First-principles data

amorphous InGaZnO4 (cooled at 270 K/ps), O atom (bonded to 2 In and 2 Ga; 3.95 Å from the defect) at interstitial H (charge -1; as H on metal; nearest metals Ga at 1.5 Å, Zn at 2.5 Å, In at 2.6 Å, Zn at 2.9 Å and In at 3.3 Å); LAK on r2SCAN geometries (remark: such values missed their lab check; a learned potential made the glass; usually not the lowest form at this charge); ¹⁷O quadrupole coupling C_Q (eQV_zz/h) 4.58 MHz